Simulation summary

crystal, space group, functional, result
FeCoP2, Pmc21, DFT-r2SCAN, density ρ 6.51 g/cc; cohesive energy E_c 4.50 eV atom⁻¹
KMo2Cl7, C2, a test of r2SCAN's magnetic order (no splitting calculated), average altermagnetic spin splitting (HSE06) 0.000 eV